Simulation summary

* alpha-quartz SiO₂ in P3₂21, substitutional C impurity at the Si site adjacent to the Li interstitial, charge +1, C2 symmetry, atom: the defect's C, with 4 O as neighbours: r2SCAN meta-GGA largest eigenvalue of the on-site force-constant matrix (all other atoms held fixed) 44.5 eV/Å², on-site IFC (intermediate axis, other atoms fixed) 38.4 eV/Å², self-force constant along the softest principal axis with the rest of the lattice frozen 34.0 eV/Å²
* a-InGaZnO₄ at a low density of 4.75 g/cm³, O atom (neighbours Ga at 1.86 Å (which has 4 O), Ga at 1.86 Å (4 O), Zn at 2.03 Å (4 O)), non-defective cell, melt-quench realization 3: LAK ΔSCF on r²SCAN geometries (remark: not checked against measurements; a learned potential made the glass) oxygen 1s core-level binding energy minus its mean value in the film without defects 0.20 eV
* bare Cu(111), reaction RuCp2 → C10H9Ru* + H* (by C-H scission; RuCp2 = bis(cyclopentadienyl)ruthenium) at a full inhibitor layer of 3-hexyne (bound by hexyne → C6H9* + ½ H2; 2.7 per nm²), 1.48 nm² cell, gas at 10 Pa: transition-state theory on optB88-vdW//r²SCAN+rVV10 (remark: not checked against measurements; an unconfirmed saddle; assumes that the H is carried off; the inhibitors move aside, over an unknown barrier; with estimated vibrations) log10 of the net rate per site in s⁻¹ at 150 °C, ignoring competing reactions -15.9, log10 of the net rate per site in s⁻¹ at 250 °C, ignoring competing reactions -12.9, log10 of the net rate per site in s⁻¹ at 350 °C, ignoring competing reactions -10.7
* gas-phase dissociation SiH2(SiMe3) → SiH2 + SiMe3: CCSD(T)//ωB97X-D3(BJ) (remark: not checked against measurements) bond strength (BDE, 0 K) 2.53 eV
* monoclinic HfO₂, substitutional Al impurity at the Hf site, C1-symmetric defect with net charge -1: r2SCAN meta-GGA mean Al–O distance (defect Al to 2 O neighbours) 1.891 Å, total spin moment m_spin 0 μB
* the reaction CH2OH* → HCHO* + H* on Ru(0001): rev-vdW-DF2 (remark: not checked against measurements) reaction energy for separately adsorbed reactants and products -0.46 eV
* dimethylaluminium chloride adsorbed on Si(100)-(2×1) terminated by one Cl on each dimer atom, associative (non-dissociative) adsorption at 0.85 nm⁻²: r²SCAN+rVV10 (remark: at best metastable, as a reacted form is lower in r2SCAN+rVV10) total Bader charge summed over the adsorbate atoms, net of nuclear charge 0.01 e, adsorption-induced vacuum level shift 0.24 eV
* nitrided SiO2 on 4H-SiC(11-20), Si vacancy with added 4 H (charge 0; 1.9 Å into the 4H-SiC from the interface; nearest its centre are H at 1.0 Å, H at 1.0 Å and H at 1.2 Å) in a stack: PBEsol on HSE06 geometries (remark: atoms' shifts narrowly missed their lab check; one small model of the interface) defect-induced O 1s BE shift in the initial-state approximation (one atom, 3.4 Å from the defect center) 0.13 eV, defect-induced C 1s BE shift in the initial-state approximation (one atom, 3.5 Å from the defect center) 0.04 eV, defect-induced O 1s BE shift in the initial-state approximation (one atom, 3.9 Å from the defect center) 0.02 eV, defect-induced O 1s BE shift in the initial-state approximation (one atom, 4.6 Å from the defect center) 0.12 eV
* amorphous oxide of In and Ga in the atomic ratio 1:1, O atom (of a hydroxyl; neighbours Ga at 1.96 Å (which has 5 O), In at 2.09 Å (6 O); H at 1.008 Å; 1.01 Å from the defect) at interstitial H (charge +1; as a hydroxyl; nearest metals Ga at 2.5 Å, Ga at 2.7 Å, In at 2.7 Å, In at 2.7 Å and Ga at 2.8 Å), broadening of 1 eV, energy axis shifted so the ZnO peak matches experiment: r²SCAN with half a core hole (remark: such values missed their lab check; a learned potential made the glass) E_onset (O K-edge, σ = 0.25 Mb) 533.25 eV, O K-edge XAS centroid (528–548 eV) 540.34 eV, energy position of peak 1 of 2 in the O K-edge X-ray absorption near-edge structure 535.1 eV, energy of the 2nd of 2 maxima in the oxygen K-edge X-ray absorption spectrum 541.1 eV
* rutile TiO2 with 1 Ge for Ti in 8 formula units, (110) film clamped to the lattice of MoO2, space group Cm, the ideal rutile cell's axes a ≤ b, single domain at 0 K and fixed strain: r²SCAN+rVV10 with PBEsol's Born charges and ε∞ (remark: this method missed its lab check; for one orientation of the dopants; undoped rutile TiO2 comes out much too soft) ⟨εs⟩ 55.3, out-of-plane static dielectric constant 59.0, static k-value in the a direction 48.2, static permittivity εb 48.2, static k value in the c direction 69.4
* CH2NH adsorbed on Mo(321): rev-vdW-DF2 (remark: this method missed its lab check) ΔE_ads (negative for stable adsorption) -2.68 eV, E_form (ref. CH₄(g), NH₃(g), H₂(g)) -0.27 eV
* O⁻ production by DEA to gas-phase VO₂ with VO as the neutral fragment: B2GP-PLYP-D3(BJ)//ωB97X-D3(BJ) (remark: not checked against measurements) thermochemical threshold at 0 K 4.38 eV
* Li-Ru-In compound LiRuIn₂ in Fm3̄m, r2SCAN-optimized geometry: HSE06 hybrid DFT resistivity–mean free path product, constant-λ approximation 9.73 ×10⁻¹⁶ Ω m²
* reaction Ir(C2H4)2(acac)* → Ir(C2H4)(acac)* + C2H4* on Ir(211), acac: acetylacetonate: r²SCAN+rVV10//rev-vdW-DF2 (remark: this method puts whole depositions too far uphill) reaction energy for separately adsorbed reactants and products -2.45 eV
* O3≡Si• dangling bond near the SiO₂/Si₀.₇₅Ge₀.₂₅(110) interface, with the Si₀.₇₅Ge₀.₂₅ pseudomorphically strained to Si, 4.3 Å into the amorphous SiO2 from interface 2, total charge 0, reaction: Si• + H2 → Si-H + H: RPBE (remark: one path at one site in one model; the reactants have a lower arrangement; the products have a lower arrangement; the same calculation in HSE06 missed its lab check) reaction energy (negative = exothermic) 0.28 eV
* breaking of the silicon-silicon bond in Si(OH)F₂-SiH₃ (a molecular model of silicon) by the OH⁻ ion in water, microsolvated by 3 extra waters, 1 mol/L etchant, associative route, not the most favorable path found: ωB97M-V/SMD//B3LYP-D4 (remark: this method missed its lab check) maximum Gibbs energy rise from the reactants or any minimum to a later transition state at 25 °C 50.5 kJ mol⁻¹
* the gas-phase dissociative electron attachment e⁻ + ZnMe(NC4H8) → ZnMe⁻ + NC4H8, ligand: pyrrolidino: PBE0-D3(BJ)//ωB97X-D3(BJ) (remark: not checked against measurements) thermochemical threshold at 0 K 2.00 eV